Simulation summary

reaction Ge(OH)(g) + e⁻ → Ge⁺(g) + OH(g) + 2e⁻ by B2GP-PLYP-D3(BJ)//ωB97X-D3(BJ) (remark: not checked against measurements) → thermochemical threshold energy at 0 K 11.95 eV
the gas-phase dissociative ionization e⁻ + Fe(CO)4(SMe2) → Fe(CO)4⁺ + Me2S + 2 e⁻ by ωB97M-V//ωB97X-D3(BJ) (remark: not checked against measurements; far from the other functionals; the double hybrid and the other functionals disagree; a ground state's spin is unsure) → thermochemical threshold energy at 0 K 8.01 eV
CH₃⁻ + O dissociation channel of electron attachment to an isolated OCH₃ molecule, parent molecule: methoxy radical by PBE0-D3(BJ)//ωB97X-D3(BJ) (remark: not checked against measurements) → thermochemical threshold energy at 0 K 4.00 eV
(101) surface of α-cristobalite SiO₂ with a single-silanol density of 4.9 nm⁻², N atom (in C4H14HfN3; bonded to 2 H and Hf; accepting an H bond from O) of the adsorbed product of the step O-Hf(C5H5)(NMe2)2* + NH3 → O-Hf(NH2)(NMe2)2* + CpH (earlier: HfCp(NMe2)3 binds at O-H and loses NMe2 as HNMe2), coverage 0.61 per nm² by PBEsol ΔSCF on r2SCAN+rVV10 geometries (remark: its lab check passed, but had no case like this; the product may have lower forms) → core-level N 1s binding energy (from the vacuum level of the adsorbate-free surface, calibrated to one measured line) 403.46 eV
Mo in #229, freestanding (111) thin film (t = 0.73 nm), 8 atomic layers, with 5.8 N atoms/nm² adsorbed in an ordered layer on the top face by PBEsol on rescaled r2SCAN geometries → density of states at the Fermi level (per atom of the conductor) 0.632 states/(eV atom)
adsorbed Ti cluster of size n = 4 on Ti(0001), lowest form found, unreacted with the surface by DFT (PBEsol) (remark: the same calculation in r2SCAN+rVV10 missed its lab check; the program warned about an electronic state; the slab's magnetism may be an artefact) → binding energy per atom against isolated adatoms (positive if bound) 0.37 eV, energy to detach one atom as an isolated adatom 0.27 eV, energy per atom relative to the bulk metal 0.37 eV, binding energy per atom against free atoms (positive if bound) 5.46 eV, energy to split into adsorbed clusters of 2 and 2 atoms 0.93 eV
InGaZnO₄ in a low-density amorphous state at 5.53 g/cm³, O atom (bonded to 1 In and 2 Ga; 2.95 Å from the defect) at interstitial H (charge -1; as H on metal; nearest metals Ga at 1.6 Å, Zn at 1.7 Å, Ga at 3.1 Å, Ga at 3.1 Å and Ga at 3.1 Å) by r2SCAN meta-GGA (remark: not checked against measurements; a learned potential made the glass; usually not the lowest form at this charge; without the cell's charged background, about 0.2 eV higher per unit of positive charge; with the core hole its sign may differ) → initial-state O 1s binding-energy shift (relative to its element's mean in the defect-free film) -0.39 eV, initial-state O 1s binding-energy shift (relative to the same atom without the defect) -0.17 eV
reaction HMe-amd* → Me-amd* + H* on Rh(111), HMe-amd: N,N'-dimethylacetamidine, Me-amd: N,N'-dimethylacetamidinate by harmonic transition-state theory on r2SCAN+rVV10//rev-vdW-DF2 (remark: the same calculation in rev-vdW-DF2 missed its lab check on barriers; the slab's lower magnetic state isn't used) → log10 of the forward rate constant in s⁻¹ (200 °C) 7.9, log10 of the forward rate constant in s⁻¹ (300 °C) 9.1, log10 of the forward rate constant in s⁻¹ (400 °C) 9.9, log10 of the backward rate constant in s⁻¹ (300 °C, per site at unit coverages) 5.6, log10 of the reaction probability per collision from the gas (300 °C) 0.0
CF adsorption on Si(100)-2×1 with a single H on each atom of every dimer, coverage 0.85 per nm², reacted: its C on 2 Si, inserted into a surface bond, and in the surface 1 Si-Si bond opened by rev-vdW-DF2//r2SCAN+rVV10 (remark: not checked against measurements) → reactive adsorption energy from the gas (negative if exothermic) -3.40 eV
(0001) face of bare ruthenium, ordered monolayer of the alcohol C18H38O (R-OH → RO* + ½ H2, R = octadecyl), 5.29 molecules per nm², 1 per cell by rev-vdW-DF2 (remark: not checked against measurements) → reaction energy per molecule (from the uncoated surface and the gas, negative if favourable) -2.14 eV, reaction energy per area (from the uncoated surface and the gas, negative if favourable) -11.3 eV/nm², work function of the uncoated surface 5.35 eV
amorphous SiO2 with one OH group to six Si (modelled as Si36O75H6), one He atom, at one cell's bottleneck, in a ring of 7 Si and 7 O atoms, centred 2.19 Å from the nearest atom of the undisturbed glass, closest contact He to O 2.42 Å, at the transition state by r2SCAN+rVV10 (remark: the glass is a bond-switching model) → Bader charge of He -0.02 e, largest displacement of an atom of the glass 0.25 Å, strain energy of the glass 0.05 eV
Cu surface vacancy at the fcc Cu (110) surface, ideal cut by r2SCAN + transition-state theory with r2SCAN vibrations (remark: this method missed its lab check on pure metals' adatoms) → log10 of the defect's own diffusion coefficient in cm²/s at 300 °C (across [-110]) -9.1, log10 of the surface mass-transport diffusivity δD in cm³/s at 100 °C (across [-110]) -25.6, log10 of the surface mass-transport diffusivity δD in cm³/s at 300 °C (across [-110]) -19.7, log10 of the surface mass-transport diffusivity δD in cm³/s at 400 °C (across [-110]) -18.1
m-HfO₂, Cu at the Hf position, charge +1, spin 1, about C1 symmetry, nucleus: O with 3 Hf at 2.03 to 2.17 Å, 2.82 Å from the atom with the most spin by HSE06 hybrid DFT (remark: a lower, rearranged state exists; the ground state is unsure) → isotropic ¹⁷O hyperfine coupling a -2.56 MHz, axial ¹⁷O hyperfine coupling b (A∥ = a + 2b) -2.50 MHz, quadrupole coupling eQVzz/h of ¹⁷O 1.74 MHz, field-gradient asymmetry η 0.68, net spin on the atom (in its Voronoi cell) 0.026 electrons, net s spin on the atom (in its PAW sphere) 0.001 electrons
gaseous Mo(O2CH)2⁺, quartet, cation of: bis(formato)molybdenum by ωB97X-D3(BJ) → Hirshfeld charge on the Mo atom 1.04 e, Hirshfeld charge on each formato ligand -0.02 e, Hirshfeld spin population on the Mo atom 2.72, Hirshfeld spin population on each formato ligand 0.14
Rh₂Si in #62, (1 1 0) surface plane, outer planes as cut: Rh/Si/Si/Rh at depths of 0.0/0.2/0.4/0.6 Å, axes: 5.5 × 3.9 × 7.4 Å by RPBE//rev-vdW-DF2 (remark: not checked against measurements) → work function 4.40 eV
wurtzite ZnO in P63mc, Ga on Zn's site, charge +1, no free-carrier scattering, averaged over directions by r2SCAN + T-matrix and Boltzmann transport (remark: this method missed its lab check on dopants that give free carriers; the defect's scattering is probably a little low) → lattice thermal conductivity at 300 K (1e17 defects/cm³) 48.1 W/(m K), lattice thermal conductivity at 300 K (1e18 defects/cm³) 48.0 W/(m K), lattice thermal conductivity at 300 K (1e19 defects/cm³) 47.6 W/(m K), lattice thermal conductivity at 300 K (1e20 defects/cm³) 44.1 W/(m K), lattice thermal conductivity at 300 K (1e21 defects/cm³) 28.7 W/(m K)
GaN (P63mc) with Te on 2.08% of the N sites (9.2×10²⁰ cm⁻³), periodic array of neutral dopants, at the undoped r2SCAN lattice, no spin-orbit coupling by LAK on r2SCAN geometries (remark: the same calculation in HSE06 missed its lab check) → Fermi level above the valence band edge 3.667 eV, rise of the absorption edge 1.123 eV, optical effective mass of the electrons 0.432 m_e, unscreened plasma energy 1.71 eV
SiCl₂ adsorbed on the clean TiN(100) surface, coverage 0.86 per nm², intact by r2SCAN+rVV10 → net Bader charge on the adsorbate 0.07 e, work function change on adsorption 0.69 eV
Ba-substituted m-phase HfO₂ (P21/c) with a Ba cation fraction of 3.12% and a compensating O-vacancy fraction of 1.56%, clamped to the polar phase's (001) plane at 0% biaxial strain, in its own lowest orientation, one quasi-random Hf31BaO63 cell by HSE06 on r2SCAN+rVV10 geometries (remark: not checked against measurements) → theoretical band gap (counting any defect levels) 5.71 eV
amorphous In-Ga-Zn oxide (In:Ga:Zn = 1:3:2), O atom (of a hydroxyl; neighbours Zn at 2.02 Å (which has 4 O), Ga at 2.14 Å (6 O), In at 2.28 Å (5 O); H at 0.972 Å; 0.97 Å from the defect) at interstitial H (charge +1; as a hydroxyl; nearest metals Zn at 2.4 Å, Zn at 2.5 Å, Ga at 2.6 Å, Zn at 2.7 Å and In at 2.7 Å) by r2SCAN with a full core hole (remark: such values missed their lab check; a learned potential made the glass) → shift of the onset of the O K-edge absorption (relative to the same atom without the defect) 1.23 eV, shift of the centroid of the O K-edge absorption (relative to the same atom without the defect) 0.87 eV
AlN in #186, wurtzite structure, in shear on (11-20) along [0001], other stresses relaxed by r2SCAN meta-GGA (remark: past the first instability in r2SCAN) → stiffness of the softest long-wavelength acoustic wave (at 28% shear strain) -21.2 GPa
the aqueous cleavage of the Ge-H bond of Ge(SiH3)(OH)2-H (a cluster model of SiGe) by OH⁻, 3 further explicit waters, etchant at 1 mol/L, associative path by LC-ωPBE-D3(BJ)/SMD//B3LYP-D4 (remark: this method missed its lab check) → Gibbs energy of the product complex relative to the separated reactants (25 °C) -3.0 kJ/mol
isolated Y⁰–Tl⁰ atom pair, lowest electronic state found, relative to the separate atoms by scalar-relativistic Hartree-Fock (remark: not checked against measurements; lacks spin-orbit coupling, which matters here) → interaction energy (1.1 Å apart) 183.7 eV, interaction energy (1.2 Å apart) 123.0 eV, interaction energy (1.3 Å apart) 83.96 eV, interaction energy (1.4 Å apart) 58.21 eV, interaction energy (1.5 Å apart) 40.85 eV, interaction energy (1.6 Å apart) 28.94 eV
polar orthorhombic HfO₂ (space group Pca2_1) with 6.25% of the cations replaced by Al and 6.25% by Ta, stress-free, one quasi-random Hf28Al2Ta2O64 cell, lowest unconstrained path found for polarization reversal in 32 formula units by DFT-LDA (remark: not checked against measurements) → switching barrier 42.2 meV per formula unit